Simulation summary

Task: estimate the HSE03 result for Al7InGa2P10 (aluminum indium gallium phosphide) (Pm) (remark: doubtful: it includes the strain energy of another functional's geometry).
Answer: mixing energy relative to In4GaP5 and Al4GaP5 in the R3m structure 4.360 meV per atom